r²SCAN predicts that a regular Si-Si bond with added H and OH near the interface of Si4O5N2 on Si(001) (0.1 Å into the amorphous Si4O5N2 from interface 2) (remark: one site in one model; a lower state of another sort isn't counted; a lower structure may be missing; its depth differs with its charge; not checked against measurements) has a ΔE_rxn for passivation against H2 and O2 molecules at a mid-gap EF of Si (negative exothermic) of -2.90 eV and a passivation reaction energy (negative if exothermic) from H2O (Fermi level at mid-gap of Si) of -0.42 eV.